DFT results

## Y$_3$O$_4$I [P4/mmm]
PBEsol results
hole mass (harmonic mean over directions): 1.139 m_e
shear modulus (Hill average): 28.29 GPa
Young's modulus (Hill average): 74.51 GPa
elastic constant C11: 188.8 GPa
elastic constant C12: 66.68 GPa